Computed values

With r2SCAN+rVV10, we obtain for a neutral vacancy on the barium sublattice (V_{Ba}) in CoBaS2O8 [R-3] (48-atom supercell, referenced to the pure elements) an E_f of 9.51 eV.
With SevenNet-l3i5 (machine-learned potential), we obtain for a neutral vacancy on the nitrogen sublattice (V_{N}) (next to 4 In) in AlIn3N2P2 [Amm2] (32-atom supercell, referenced to the pure elements) an E_f of 0.32 eV.
Calculations on a neutral As-on-Ga antisite in GaAl4P2As3 [R3m] (70-atom cell, from the pure elements) with LDA (remark: doubtful: it includes the strain energy of another functional's geometry) yield an E_f of 2.03 eV.
Calculations on a neutral vacancy on the gallium sublattice (V_{Ga}) (site 5 of 6) in Ga6InAs5Sb2 [Imm2] (28-atom supercell, referenced to the pure elements) with PBEsol yield an E_f of 1.52 eV.
With r2SCAN, we obtain for a neutral vacancy on the gallium sublattice (V_{Ga}) in GaPtRh6 [C2/m] (32-atom supercell, referenced to the pure elements) an E_f of 2.96 eV.
With HSE06, we obtain for a neutral vacancy on the tin sublattice (V_{Sn}) in CZTS (Cu2ZnSnS4) [P-42c] (32-atom supercell, referenced to the pure elements) (remark: doubtful: it includes the strain energy of another functional's geometry) an E_f of 5.12 eV.
Calculations on a neutral vacancy on the selenium sublattice (V_{Se}) in MnCd4Se4Te [I-4] (30-atom supercell, referenced to the pure elements) with HSE06 yield an E_f of 3.23 eV.
With r2SCAN+rVV10, we obtain for a neutral F vacancy in VOF [P41212] (24-atom cell, from the pure elements) (remark: doubtful: it includes the strain energy of another functional's geometry) an E_f of 6.11 eV.
Calculations on a neutral vacancy on the lanthanum sublattice (V_{La}) (14-fold site) in PdLa3 [Cmcm] (Pd-rich environment, 24 atoms per supercell) with OFR2 (remark: doubtful: it includes the strain energy of another functional's geometry) yield an E_f of 1.32 eV.
Calculations on a neutral vacancy on the tellurium sublattice (V_{Te}) (site 3 of 6) in Zn5Hg3Te8 [Cm] (32-atom supercell, referenced to the pure elements) with optPBE-vdW (remark: doubtful: it includes the strain energy of another functional's geometry) yield an E_f of 2.64 eV.
With PET-OMat-S (machine-learned potential), we obtain for neutral boron in an interstitial position (B_{i}) in Al6CuPt3 [P3m1] (40-atom supercell, referenced to the pure elements) an E_f of 2.42 eV.
With HSE06, we obtain for a neutral Ca-on-Ag antisite in Ca4Pt3Ag [R-3m] (32-atom cell, from the pure elements) (remark: doubtful: it includes the strain energy of another functional's geometry) an E_f of 0.94 eV.
With r2SCAN, we obtain for a neutral Ni-on-Pt antisite in Fe3PtPdNi3 [P4mm] (32-atom cell, from the pure elements) an E_f of 0.73 eV.
With PET-MAD-S 1.6 (machine-learned potential), we obtain for neutral copper in an interstitial position (Cu_{i}) in Al5In3P6Sb2 [Cm] (48-atom supercell, referenced to the pure elements) (remark: doubtful: a label or description may not fit the structure that was computed) an E_f of 1.77 eV.
With vdW-DF-C09, we obtain for a neutral C interstitial in Ba6RhSb2 [P31m] (27-atom cell, from the pure elements) (remark: doubtful: it includes the strain energy of another functional's geometry) an E_f of 0.50 eV.
With PBEsol, we obtain for a neutral lanthanum-on-barium antisite (La_{Ba}) (8-fold site) in Au4LaBa3 [P4/mmm] (32-atom supercell, referenced to the pure elements) an E_f of -0.10 eV.
Calculations on neutral oxygen in an interstitial position (O_{i}) in Hg8STe7 [Fmm2] (32-atom supercell, referenced to the pure elements) with MACE-MPA-0 (machine-learned potential) yield an E_f of -0.58 eV.
Calculations on a neutral vacancy on the arsenic sublattice (V_{As}) in Al2Ga2P3As [Pm] (32-atom supercell, referenced to the pure elements) with r2SCAN yield an E_f of 3.98 eV.
Calculations on a neutral arsenic-on-antimony antisite (As_{Sb}) (next to 4 Ga) in Ga5In2As2Sb5 [Imm2] (28-atom supercell, referenced to the pure elements) with HSE06 (remark: doubtful: it includes the strain energy of another functional's geometry) yield an E_f of -0.17 eV.
With optB88-vdW, we obtain for a neutral H interstitial in Y2Pt5Cu5 [Pmmm] (24-atom cell, from the pure elements) (remark: doubtful: it includes the strain energy of another functional's geometry) an E_f of 0.37 eV.
With PBEsol, we obtain for a neutral Co-on-Ru antisite (site 3 of 3) in Y2Ru3CoSi4 [P-4m2] (30-atom cell, from the pure elements) an E_f of -0.03 eV.
Calculations on a neutral vacancy on the tellurium sublattice (V_{Te}) (site 1 of 3) in Ta2PdTe6 [C2/m] (27-atom supercell, referenced to the pure elements) with rVV10 yield an E_f of 2.34 eV.
Calculations on a neutral nickel-on-scandium antisite (Ni_{Sc}) in NiScF5 [C2/c] (28-atom supercell, referenced to the pure elements) with WC (remark: not the ground state; doubtful: it includes the strain energy of another functional's geometry) yield an E_f of 9.99 eV.
With r2SCAN-L, we obtain for a neutral vacancy on the zirconium sublattice (V_{Zr}) (site 1 of 2) in ZrHfC2 [P-3m1] (36-atom supercell, referenced to the pure elements) (remark: doubtful: it includes the strain energy of another functional's geometry) an E_f of 9.17 eV.
Calculations on neutral copper in an interstitial position (Cu_{i}) in Ga2In2S3Se3 [R3] (40-atom supercell, referenced to the pure elements) with HSE06 (remark: doubtful: it includes the strain energy of another functional's geometry) yield an E_f of 0.81 eV.
With LDA, we obtain for neutral hydrogen in an interstitial position (H_{i}) in In5AsSb4 [Cm] (30-atom supercell, referenced to the pure elements) (remark: doubtful: it includes the strain energy of another functional's geometry) an E_f of 0.47 eV.
With r2SCAN+SOC, we obtain for a neutral Cd vacancy (site 3 of 3) in Cd3Zn4Te7 [P1] (42-atom cell, from the pure elements) (remark: doubtful: it includes the strain energy of another functional's geometry) an E_f of 2.51 eV.
With r2SCAN+SOC, we obtain for neutral interstitial nitrogen (N_{i}) in NbZr4CN4 [Cm] (30-atom supercell, referenced to the pure elements) (remark: doubtful: it includes the strain energy of another functional's geometry) an E_f of 2.37 eV.
With r2SCAN, we obtain for a neutral Mo vacancy in SrMoF6 [Fm-3m] (32-atom cell, from the pure elements) (remark: doubtful: the run may have ended in a false, metastable or unconverged electronic or spin state) an E_f of 14.40 eV.
With optPBE-vdW, we obtain for a neutral vacancy on the cobalt sublattice (V_{Co}) in Co4MnY [F-43m] (24-atom supercell, referenced to the pure elements) (remark: doubtful: it includes the strain energy of another functional's geometry) an E_f of 1.39 eV.
Calculations on a neutral aluminum-on-gallium antisite (Al_{Ga}) (site 3 of 4) in AlGa4In3Sb8 [Cm] (48-atom supercell, referenced to the pure elements) with HSE06 (remark: doubtful: it includes the strain energy of another functional's geometry) yield an E_f of -0.09 eV.
With MACE-MPA-0 (machine-learned potential), we obtain for a neutral Se vacancy (3-fold site) in LaRh6Se8 [R-3] (30-atom cell, from the pure elements) an E_f of 1.72 eV.